Calculated properties

Formula & Symmetry & Functional & Magnetic moment [μB/atom] \\
\hline
Ag$_4$AlO$_2$ & No. 166 & r2SCAN & 0.00 \\
Ca$_2$PtGe$_3$ & No. 191 & r²SCAN+rVV10 & 0.00 \\
Ag4PbSeI4 & P3m1 & r2SCAN & 0.00 \\
RhIrBeSi & No. 216 & PBEsol & 0.00 \\